Calculated properties

HSE06+D3 gives C12H9NOS2 (P21/c) a computed smallest direct gap of 3.686 eV and a hole mass (harmonic mean over directions) of 2.044 m_e.
r2SCAN+D3(BJ) predicts that rhombohedral Sb2Se2Te (R-3m) (-1% strain applied along the [0001] axis) has a computed smallest direct gap of 0.527 eV.
GLLB-SC gives rhombohedral TlLi2BiCl6 (R-3) (at 2 gigapascals) a computed smallest direct gap of 5.049 eV.
HSE06+D3 gives niobium trisulfide-I (shear strain of +3% between the [100] and [010] directions) a computed smallest direct gap of 1.489 eV, an energy relative to the unstrained cell of 1.933 meV/atom and a shear stress of 1.088 GPa. In experiments on unstrained NbS3 (type II, P21/m), the band gap is 0.38 eV (Peierls gap 2Δ of the charge-density-wave state).
HSE06+D3(BJ) gives triclinic C12H14Cl4N4O2Pt (P-1) (at 1.5 gigapascals) a computed smallest direct gap of 2.835 eV.
TASK predicts that Sn2SeSO10 (C2) (at 1.5 GPa) has a computed smallest direct gap of 3.932 eV.
HSE03 predicts that Al2SSe2 (P-3m1) has a computed smallest direct gap of 1.867 eV.
BEEF-vdW predicts that trigonal Ca3Mg6Sb2NAs3 (P31m) has a computed smallest direct gap of 1.347 eV.
HSE gives trigonal CsAlAsH (P3m1) a computed smallest direct gap of 2.687 eV.
HSE predicts that rhombohedral perovskite BiAlO3 has a computed smallest direct gap of 4.215 eV.
HSE06+D3(BJ) predicts that triclinic C4H9NO2Se (P-1) has a computed smallest direct gap of 5.265 eV.
DFT-LDA predicts that TeI4 (I41/amd) (-1.2% biaxial strain in the (001) plane) has a computed smallest direct gap of 1.521 eV.